Q: What does r²SCAN give for HgTe6 in C2?
A: The ΔHf is -0.04 eV/atom.

Task: estimate the r2SCAN+rVV10 result for the (201) surface of In3SbTe3 in Cm, No. 8.
Answer: E_surf 0.42 J/m^2

Task: estimate the Meep, on r2SCAN result for Ir2LiSn3 in P63/mmc, No. 194.
Answer: image contrast of the mask's dense lines 93.5 % and reticle-induced offset in best focus between two pitches 7.7 nm

Task: estimate the r²SCAN result for Li2Ti5N7 in C2/m.
Answer: bulk modulus K 232 GPa

Q: What does HSE06 give for Au2In2Mo9Se11 in C2/c, No. 15?
A: The ΔHf is -0.51 eV/atom.

Q: What does rev-vdW-DF2 give for As4CdGeIn2 in I-4, No. 82?
A: The calculated E_gap is 0.00 eV.

Task: estimate the r²SCAN result for Al2Ba3Ga4O12SrTe in Cm, No. 8.
Answer: magnetic moment 0.00 μ_B/atom

Q: What does Ziman's formula (on r2SCAN's electron-phonon coupling, with PBEsol's spin-orbit correction) give for Sc3As2Te in P-3m1 (spin-orbit: if heavy)?
A: The phonon-limited TCR at 300 K (r2SCAN, including any SOC correction) is 0.380 % per K.